Computed values

transition-state theory on PBEsol with r2SCAN+rVV10's prefactor predicts that an isolated W adatom at the A-type step (square microfacet) of Mg(0001) (remark: the same calculation in r2SCAN+rVV10 missed its lab check on barriers; the adatom is metastable, as it's lower once it enters or rearranges the surface) has a k_edge per path for hopping along the step foot (T = 25 °C) of 33000 s⁻¹, a k_edge per path for hopping along the step foot (T = 100 °C) of 1.2e+06 s⁻¹, a k_edge per path for hopping along the step foot (T = 250 °C) of 7.3e+07 s⁻¹ and a k_edge per path for hopping along the step foot (T = 400 °C) of 7.1e+08 s⁻¹.
transition-state theory on PBEsol with r2SCAN+rVV10's prefactor gives a single In adatom at a close-packed step of Au(100) (remark: the same calculation in r2SCAN+rVV10 missed its lab check on barriers) a k_edge per path for hopping along the step foot (T = 25 °C) of 1.1e+07 s⁻¹, a k_edge per path for hopping along the step foot (T = 100 °C) of 1.3e+08 s⁻¹, a k_edge per path for hopping along the step foot (T = 250 °C) of 2.3e+09 s⁻¹ and a k_edge per path for hopping along the step foot (T = 400 °C) of 1.1e+10 s⁻¹.
transition-state theory on RPBE with r2SCAN+rVV10's prefactor gives a single Al adatom at an A-type step on Al(111) with 50% In in the edge row, at every other site (remark: the same calculation in r2SCAN+rVV10 missed its lab check on barriers; the adatom is metastable, as it's lower once it enters or rearranges the surface; the added element's arrangement is assumed) a k_edge per path for hopping along the step foot (T = 25 °C) of 8.9e+07 s⁻¹, a k_edge per path for hopping along the step foot (T = 100 °C) of 8e+08 s⁻¹, a k_edge per path for hopping along the step foot (T = 250 °C) of 9.7e+09 s⁻¹ and a k_edge per path for hopping along the step foot (T = 400 °C) of 3.9e+10 s⁻¹.
transition-state theory on RPBE with PBEsol's prefactor gives an isolated Cu adatom at a close-packed step edge of Pd(100) (remark: the same calculation in r2SCAN+rVV10 missed its lab check on barriers; the slab's magnetism may be an artefact) a k_edge per path for hopping along the step foot (T = 25 °C) of 240000 s⁻¹, a k_edge per path for hopping along the step foot (T = 100 °C) of 6.9e+06 s⁻¹, a k_edge per path for hopping along the step foot (T = 250 °C) of 3.2e+08 s⁻¹ and a k_edge per path for hopping along the step foot (T = 400 °C) of 2.7e+09 s⁻¹.
transition-state theory on r2SCAN+rVV10 with PBEsol's prefactor predicts that an isolated Zn adatom at a close-packed step edge of V(110) (remark: this method missed its lab check on barriers) has a k_edge per path for hopping along the step foot (T = 25 °C) of 2.9e+09 s⁻¹, a k_edge per path for hopping along the step foot (T = 100 °C) of 1.1e+10 s⁻¹ and a k_edge per path for hopping along the step foot (T = 250 °C) of 5e+10 s⁻¹.
transition-state theory on RPBE with PBEsol's prefactor predicts that an isolated Al adatom at a close-packed step edge of Rh(100) (remark: the same calculation in r2SCAN+rVV10 missed its lab check on barriers) has a k_edge per path for hopping along the step foot (T = 25 °C) of 180 s⁻¹, a k_edge per path for hopping along the step foot (T = 100 °C) of 24000 s⁻¹, a k_edge per path for hopping along the step foot (T = 250 °C) of 6.5e+06 s⁻¹ and a k_edge per path for hopping along the step foot (T = 400 °C) of 1.4e+08 s⁻¹.
transition-state theory on r2SCAN+rVV10 with PBEsol's prefactor gives an isolated Fe adatom at the A-type step (square microfacet) of Pt(111) (remark: this method missed its lab check on barriers; the slab's magnetism may be an artefact) a k_edge per path for hopping along the step foot (T = 25 °C) of 0.27 s⁻¹, a k_edge per path for hopping along the step foot (T = 100 °C) of 130 s⁻¹, a k_edge per path for hopping along the step foot (T = 250 °C) of 150000 s⁻¹ and a k_edge per path for hopping along the step foot (T = 400 °C) of 7.7e+06 s⁻¹.
transition-state theory on r2SCAN+rVV10 with PBEsol's prefactor gives an isolated Sb adatom at the B-type step (triangular microfacet) on Ru(0001) (remark: this method missed its lab check on barriers; the program warned about an electronic state; the slab's magnetism may be an artefact) a k_edge per path for hopping along the step foot (T = 25 °C) of 3400 s⁻¹, a k_edge per path for hopping along the step foot (T = 100 °C) of 190000 s⁻¹, a k_edge per path for hopping along the step foot (T = 250 °C) of 1.8e+07 s⁻¹ and a k_edge per path for hopping along the step foot (T = 400 °C) of 2.3e+08 s⁻¹.
transition-state theory on PBEsol predicts that a single In adatom at a B step (with a triangular microfacet) of Hf(0001) (remark: the same calculation in r2SCAN+rVV10 missed its lab check on barriers) has a k_edge per path for hopping along the step foot (T = 25 °C) of 1.8e+07 s⁻¹, a k_edge per path for hopping along the step foot (T = 100 °C) of 1.8e+08 s⁻¹, a k_edge per path for hopping along the step foot (T = 250 °C) of 2.4e+09 s⁻¹ and a k_edge per path for hopping along the step foot (T = 400 °C) of 1e+10 s⁻¹.